formula; space group; system; theory; remark; quadrupolar coupling constant of ⁹¹Zr [MHz]; ∫(ρ↑ − ρ↓) dV over the atom's Voronoi cell [electrons]
ZrHfO4; Pc, no. 7; aluminum–tungsten complex (Al_Zr–W_Hf), polar orthorhombic phase, Hf and Zr in alternate (001) planes, charge +2, spin 1/2, about C1 symmetry, nucleus: Zr with 7 O at 2.06 to 2.30 Å, 3.64 Å from the atom with the most spin; r2SCAN on HSE06 geometries; -; -17.1; -0.001
monoclinic ZrO2; -; fluorine–gallium complex (F_O–Ga_Zr), charge -1, spin 1/2, on the O site with 3 Zr at a mean 2.09 Å, about C1 symmetry, nucleus: Zr with 7 O at 2.03 to 2.30 Å, 3.44 Å from the atom with the most spin; r2SCAN on HSE06 geometries; this charge is never the stable one; -29.3; 0.020